Computed values

When the reaction Ru(C6H6)(chd) → Ru(chd)* + C6H6* (Ru(C6H6)(chd) = (benzene)(1,3-cyclohexadiene)ruthenium) at a full inhibitor layer of acetylacetone (enol) (bound by Hacac → C5H7O2* + ½ H2; 3.4 per nm²) on bare (100) face of TiN (1.78 nm² supercell, gas pressure 10 Pa) is calculated with transition-state theory on optB88-vdW//r2SCAN+rVV10 (remark: not checked against measurements; a structure isn't fully relaxed; a surface atom is drawn up, over an unknown barrier; from a constrained structure, not a true saddle; its electronic state is in doubt; the final products' energy is unknown; with estimated vibrations), the log10 of the net rate per site in s⁻¹, ignoring competing reactions (150 °C) is -64.4, the log10 of the net rate per site in s⁻¹, ignoring competing reactions (250 °C) is -52.3 and the log10 of the net rate per site in s⁻¹, ignoring competing reactions (350 °C) is -44.1.

When the removal of one surface atom as AlF3(g) on fluorinated α-Al<sub>2</sub>O<sub>3</sub>(0001) [15.3 bridging F nm⁻², 2.9 O nm⁻² → 2 F each] (1.37 nm² surface cell) is calculated with rev-vdW-DF2//r2SCAN+rVV10 (remark: not checked against measurements; a rebuilt layer, which a real surface needn't reach; an upper bound), the removal energy (at the easiest site found, with any ligands taken from the surface) is 2.35 eV.

We ran rev-vdW-DF2//r2SCAN+rVV10 on the reaction MoO2Br2 → MoO2Br2* (in which the surface's Si-N bond parts) at a full inhibitor layer of acetylacetone (enol) (bound by Hacac + NH2* → C5H7O2* + NH3; 3.4 per nm²), less one molecule per cell, on amorphous Si<sub>3</sub>N<sub>4</sub> surface with 4.3 NH<sub>2</sub> nm⁻² and 4.3 NH nm⁻² (1.16 nm² supercell) (remark: not checked against measurements; an unconfirmed saddle; its edge-sharing tetrahedra may be unusually reactive; one patch of a glass that a learned potential made; the slab has a lower form) and found that its transition-state energy (relative to the separated reactants) is 1.14 eV, its activation barrier (from the adsorbed state) is 1.94 eV and its shift of the transition-state energy by the inhibitor (inhibited less uninhibited surface, each at its best site) is 1.30 eV.

When the V<sub>O</sub>-V<sub>Zr</sub> complex in zircon-type ZrSiO<sub>4</sub> (global-minimum configuration found for each charge state) is calculated with HSE06 (remark: not checked against measurements), the transition level above the valence band top at a hydrostatic volume change of -1.5% (0/-2) is 1.741 eV, the transition level above the valence band top at a hydrostatic volume change of +1.5% (0/-2) is 1.663 eV, the transition level above the valence band top at -2% biaxial strain in the (001) plane (0/-2) is 1.761 eV, the transition level above the valence band top at +2% biaxial strain in the (001) plane (0/-2) is 1.661 eV, the transition level above the valence band top at -1% strain under uniaxial stress along [100] in the most favourable orientation (0/-2) is 1.750 eV and the transition level above the valence band top at +1% strain under uniaxial stress along [100] in the most favourable orientation (0/-2) is 1.726 eV.

We ran transition-state theory on CCSD(T)//ωB97M-V on the gas-phase reaction AsH2Br → AsH + HBr (remark: not checked against measurements; the products need a change of spin) and found that its log10 of the high-pressure rate constant in s⁻¹ (200 °C) is -12.3, its log10 of the high-pressure rate constant in s⁻¹ (300 °C) is -7.7 and its log10 of the high-pressure rate constant in s⁻¹ (400 °C) is -4.4.

We ran PBE0-D3(BJ)//ωB97X-D3(BJ) on the gas-phase dissociative ionization e⁻ + MoO2(acac) → MoO2⁺ + acac + 2 e⁻ (acac: acetylacetonato) (remark: not checked against measurements) and found that its thermochemical threshold energy at 0 K is 13.85 eV.

When removal of one neutral hydrogen atom from gaseous MoH<sub>4</sub>⁻ to leave MoH<sub>3</sub>⁻ is calculated with ωB97M-V//ωB97X-D3(BJ) (remark: not checked against measurements), the dissociation energy at 0 K is 2.57 eV.

We ran r2SCAN on a Zn atom (bonded to 4 O; 2.78 Å from the defect) at an O vacancy holding one H (charge -1; as H on metal; the missing O was bonded to 1 Ga and 2 Zn; nearest metals In at 1.6 Å, In at 1.8 Å, Zn at 1.9 Å, Zn at 3.5 Å and In at 3.6 Å) in amorphous In-Ga-Zn oxide (In:Ga:Zn = 5:1:3) (remark: such values missed their lab check; a learned potential made the glass; it may ionize in a larger cell; metals trap two of the electrons, and in HSE06 such forms are almost never as stable as charge +1) and found that its quadrupole coupling C_Q of ⁶⁷Zn is 25.6 MHz and its field-gradient asymmetry η is 0.46.

We ran r2SCAN+rVV10//rev-vdW-DF2 on cyclo[CH2CH2CH2CH2CH2] adsorbed on Al-terminated γ-TiAl(110) (remark: the same calculation in rev-vdW-DF2 missed its lab check; the slab's lower magnetic state isn't used) and found that its adsorption energy (negative if bound) is -0.35 eV and its formation energy (against CH4(g) and H2(g)) is 3.58 eV.

When the point defect La<sub>C</sub> in carbon in Fd-3m, no. 227 (charge -1, defect conc. 1E20 cm-3, w/o free-carrier scattering) is calculated with HSE06 (partly with r2SCAN force constants) + T-matrix and Boltzmann transport (remark: the same calculation in r2SCAN missed its lab check on dopants that give free carriers; from a small supercell, whose images affect the defect strongly), the mean phonon-defect scattering rate from the mass change alone (4 THz) is 9.3 ns⁻¹, the mean phonon-defect scattering rate from the mass change alone (6 THz) is 240 ns⁻¹, the mean phonon-defect scattering rate from the mass change alone (8 THz) is 710 ns⁻¹, the mean phonon-defect scattering rate from the mass change alone (12 THz) is 96 ns⁻¹, the mean phonon-defect scattering rate from the mass change alone (16 THz) is 59 ns⁻¹ and the mean phonon-defect scattering rate from the mass change alone (24 THz) is 75 ns⁻¹.

When Al in Fm-3m (under a constant hydrostatic pressure of 8 GPa, in shear on (111) along [11-2], other stresses relaxed, stress and strain counted from the hydrostatic state) is calculated with r2SCAN, the volume change (at 1.4% shear strain) is 0.0 %, the volume change (at 3.5% shear strain) is 0.1 %, the volume change (at 7% shear strain) is 0.3 %, the volume change (at 10.5% shear strain) is 0.5 % and the volume change (at 14% shear strain) is 0.8 %.

We ran PBE0-D3(BJ)//ωB97X-D3(BJ) on the gas-phase dissociative ionization e⁻ + GaH3(thf) → GaH3 + THF⁺ + 2 e⁻ (thf: tetrahydrofuran) (remark: not checked against measurements) and found that its thermochemical threshold energy at 0 K is 9.74 eV.

When the gas-phase reaction Ru(EtCp)(dmpd) + Si(OH)(NH2)3 → Ru(OSi(NH2)3)(EtCp) + Hdmpd (second reactant: a molecular model of a silanol on nitride; surface modeled: silicon nitride; Hdmpd: 2,4-dimethyl-1,3-pentadiene, dmpd: 2,4-dimethylpentadienyl) is calculated with ωB97M-V//ωB97X-D3(BJ) (remark: not checked against measurements; the saddle lies below the separated products; part of the path wasn't followed, so the barrier may be higher), the activation enthalpy at 298 K (from separated reactants, singlet path) is 78.8 kJ/mol.

When a hydroxyl's O at interstitial H (charge -1; with two electrons trapped on metals) in amorphous InGaZnO4 (cooled at 270 K/ps) is calculated with LAK ΔSCF on r2SCAN geometries (remark: a learned potential made the glass; some sites may ionize in a larger cell; some sites aren't minima in HSE06; most sites include a lasting rearrangement of the glass; most sites are probably less stable than at charge +1), the scatter (1σ) of the core-level O 1s binding-energy shift (over 32 sites) is 0.54 eV.

We ran r2SCAN+rVV10 on the reaction C5H13O3Si* + H* → C5H14O3Si at a full inhibitor layer of trimethoxy(propyl)silane (bound by Si(nPr)(OMe)3 + H* → SiC5H13O2* + CH4O; 2.0 per nm²) on a-TiO<sub>2</sub> (4.1 OH/nm²) (1.46 nm² supercell) (remark: this method missed its lab check on layers' densities and losses; one patch of a glass that a learned potential made) and found that its activation barrier is 0.82 eV, its reaction energy (to the adsorbed products) is 0.79 eV, its reaction energy (to the separated products) is 2.71 eV and its desorption energy of the gaseous product is 1.92 eV.

We ran a collision-limit estimate on CCSD(T)//PBE0-D3(BJ) on the gas-phase reaction SnCl3(dmae) → SnCl3 + dmae (dmae: 2-dimethylaminoethoxo) (remark: not checked against measurements) and found that its log10 of an upper bound on the high-pressure rate constant in s⁻¹ (200 °C) is -21.3, its log10 of an upper bound on the high-pressure rate constant in s⁻¹ (300 °C) is -14.0 and its log10 of an upper bound on the high-pressure rate constant in s⁻¹ (400 °C) is -8.8.

When an In atom (neighbours O at 2.03, 2.18, 2.18, 2.22 and 2.38 Å; nearest metal Zn at 2.97 Å; 2.14 Å from the defect) at an O vacancy (charge +1; the missing O was bonded to 1 In, 1 Ga and 1 Zn; nearest metals Ga at 2.1 Å, In at 2.1 Å, Zn at 2.5 Å, Zn at 3.2 Å and Ga at 3.4 Å) in amorphous phase of In-Ga-Zn-O with 1:3:6 cation stoichiometry is calculated with LAK on r2SCAN geometries (remark: not checked against measurements; a learned potential made the glass; the isotropic part lacks core polarization; this form is never the stable one in HSE06), the isotropic ¹¹⁵In hyperfine coupling is 437 MHz, the principal ¹¹⁵In hyperfine value (smallest in size) is 424 MHz, the principal ¹¹⁵In hyperfine value (middle in size) is 424 MHz and the principal ¹¹⁵In hyperfine value (largest in size) is 465 MHz.

We ran harmonic transition-state theory on RPBE//rev-vdW-DF2 on the elementary step Ru(PF<sub>3</sub>)* + * → Ru* + PF<sub>3</sub>* on Ru(0001) and found that its log10 of the backward rate constant in s⁻¹ (300 °C, per site at unit coverages) is 7.6.

When the reaction Mo(Cp)* + O* → Mo(cyclo[CCHCHCHCH])* + OH* on Mo(111) is calculated with harmonic transition-state theory on RPBE//rev-vdW-DF2, the log10 of the forward rate constant in s⁻¹ (200 °C, per site at unit coverages) is -0.3, the log10 of the forward rate constant in s⁻¹ (300 °C, per site at unit coverages) is 2.0, the log10 of the forward rate constant in s⁻¹ (400 °C, per site at unit coverages) is 3.5 and the log10 of the backward rate constant in s⁻¹ (300 °C, per site at unit coverages) is 10.9.

When trimethoxy(propyl)silane adsorbed on H/Si(100)-(2×1) at one H per dimer atom (1.18 nm² supercell) is calculated with HSE06-D3(BJ)//r2SCAN+rVV10 (remark: not checked against measurements), the molecular adsorption energy (negative if bound) is -0.63 eV.

When Ni/Si-terminated NiSi(010) with one Ni atom 3.3 Å below the surface replaced by O (off-site relaxation of O, indices for a cell with b < a < c) is calculated with r2SCAN+rVV10 on rescaled rev-vdW-DF2 geometries (remark: the same calculation in rev-vdW-DF2 missed its lab check on pure metals), the substitution energy (O taken from gaseous H2O minus H2, Ni returned to ferromagnetic solid Ni) is 2.16 eV and the segregation energy (from the like site 5.0 Å deep, negative if this site is favored) is -0.19 eV.

When gaseous Te(NHMe)2⁺ (doublet, cation of: bis(methylamido)tellurium) is calculated with ωB97X-D3(BJ), the Hirshfeld charge on the Te atom is 0.66 e, the least positive Hirshfeld charge on one methylamido ligand is 0.11 e, the most positive Hirshfeld charge on one methylamido ligand is 0.23 e, the Hirshfeld spin population on the Te atom is 0.54, the lowest Hirshfeld spin population on one methylamido ligand is 0.04 and the highest Hirshfeld spin population on one methylamido ligand is 0.41.

We ran r2SCAN-D4//ωB97X-D3(BJ) on the homogeneous gas reaction RhCl3 + SiH2 → Rh(SiH2Cl)Cl2 (bond insertion) (remark: the same calculation in ωB97M-V missed its lab check on transition metals' reaction enthalpies; a ground state's spin is unsure) and found that its reaction enthalpy at 298 K is -423.9 kJ/mol.

We ran r2SCAN ΔSCF on r2SCAN+rVV10 geometries on an O atom (bonded to Mo) of intact adsorbed MoOCl4 on amorphous HfO2 with 6.7 OH per nm² (coverage 0.84 per nm²) (remark: not checked against measurements; one small patch, and a learned potential made the glass; at best metastable, as a reacted form is lower; a bond of the surface opens; less sure, as electrons probably drifted into a level that the hole pulls down) and found that its core-level O 1s binding-energy shift (relative to O bonded to Mo in gaseous MoOCl4) is -2.84 eV and its final-state (screening) part of the O 1s shift (relative to O bonded to Mo in gaseous MoOCl4) is -1.35 eV.

We ran r2SCAN + one-dimensional multiphonon theory with HSE06 coupling on the point defect Ru<sub>Zr</sub> in monoclinic zirconium dioxide (N↑ − N↓ equivalent to 3 μB at q = +1 and 2 μB at q = 0) (remark: the host also self-traps holes; such values missed their lab check badly, and real capture can be far faster) and found that its direct multiphonon capture cross-section at 300 K (hole capture at charge 0) is 6.9e-18 cm².

When the C–Rh pair (neutral atoms, isolated) (lowest-energy electronic solution found, vs. two non-interacting atoms) is calculated with scalar-relativistic ωB97M-V (remark: not checked against measurements), the interaction energy (0.45 Å apart) is 751.1 eV, the interaction energy (0.5 Å apart) is 557.8 eV, the interaction energy (0.6 Å apart) is 317.4 eV, the interaction energy (0.7 Å apart) is 176.1 eV, the interaction energy (0.8 Å apart) is 94.78 eV and the interaction energy (0.9 Å apart) is 49.66 eV.

When an In atom (bonded to 6 O; 2.72 Å from the defect) at an O vacancy holding two H (charge +2; as one H on metal and a hydroxyl; the missing O was bonded to 1 In and 2 Ga; nearest metals In at 1.8 Å, Ga at 1.8 Å, Ga at 2.7 Å, Ga at 2.9 Å and Ga at 3.5 Å) in amorphous ternary oxide containing indium and gallium in a mole ratio of 3 to 1 is calculated with r2SCAN (remark: not checked against measurements; a learned potential made the glass; without the cell's charged background, about 0.2 eV higher per unit of positive charge; with the core hole its sign may differ), the initial-state In 1s binding-energy shift (relative to its element's mean in the defect-free film) is 0.25 eV and the initial-state In 1s binding-energy shift (relative to the same atom without the defect) is 0.16 eV.

When the arsenic dangling bond (backed by two gallium atoms and one indium atom) with added hydrogen near the interface of In<sub>0.5</sub>Ga<sub>0.5</sub>As(110) with Al<sub>2</sub>O<sub>3</sub> (1.0 Å into In<sub>0.5</sub>Ga<sub>0.5</sub>As from interface 2, the lower-side (110) In<sub>0.5</sub>Ga<sub>0.5</sub>As–Al<sub>2</sub>O<sub>3</sub> interface) is calculated with TASK (remark: one site in one model; shallow levels aren't counted; a lower structure may be missing), the stable charge across the gap of In0.5Ga0.5As is 0.00 e.

We ran r2SCAN on N_O in amorphous In-Ga-Zn-O (In:Ga:Zn = 2:2:1) (where the host O had bonds of 1.91 Å to Zn and 2.14, 2.18 and 2.25 Å to In, Fermi level at the bottom of the conduction band, with respect to 1/2 N<sub>2</sub> and 1/2 O<sub>2</sub>) (remark: a learned potential made the glass; not checked against measurements, and a related check on crystals missed; a single hole may be bound too weakly; one site in one model) and found that its formation energy (charge 0) is 4.85 eV.

We ran r2SCAN on silver at the coincidence-lattice interface of copper (111) with the oxygen-terminated (0001) face of α-quartz SiO<sub>2</sub> (substitution at the most compressed Cu site, coverage one solute per 0.66 nm², 4 and 1 surface cells matched, relative rotation 0°, SiO<sub>2</sub> strained 2.8% and 2.8%) (remark: not checked against measurements; an idealized interface, with no sites tried inside the SiO2) and found that its segregation energy from a substitutional site in bulk Cu (negative if bound) is 0.10 eV.

We ran PBEsol on Mn on Ru's site in B2 RuAl in Pm-3m (remark: not checked against measurements) and found that its isotropic principal value of the elastic dipole (positive if it expands the crystal) is 0.4 eV.

We ran transition-state theory on r2SCAN+rVV10 on the reaction O-H* + Hf(NMe2)4 → O-Hf(NMe2)3* + HNMe2 (Hf(NMe2)4 = tetrakis(dimethylamido)hafnium) at a full inhibitor layer of methanesulfonic acid (bound by MeSO3H + OH* → CH3SO3* + H2O; 3.4 per nm²) on a-SiO<sub>2</sub> (4.1 OH/nm²) (1.45 nm² supercell, gas pressure 10 Pa) (remark: not checked against measurements; from a constrained structure, not a true saddle; one patch of a glass that a learned potential made; the slab has a lower form; with estimated vibrations) and found that its log10 of the net rate per site in s⁻¹, ignoring competing reactions (150 °C) is -14.6, its log10 of the net rate per site in s⁻¹, ignoring competing reactions (250 °C) is -12.8 and its log10 of the net rate per site in s⁻¹, ignoring competing reactions (350 °C) is -11.6.